Q: What does vdW-DF give for the (311) surface plane of L12 Ni3Mn (Pm-3m) (5.3 Å thick layer)?
A: The density of states within about 0.2 eV of the Fermi level is 1.247 states/eV per atom, the spin polarisation near the Fermi level is -32.60 % and the largest spin moment on one atom is 3.961 μB.

Task: estimate the LDA result for the (110) surface plane of Cu7Ag2 (Immm) (6.3 Å thick layer) (remark: doubtful).
Answer: density of states within about 0.2 eV of the Fermi level 0.308 states/eV per atom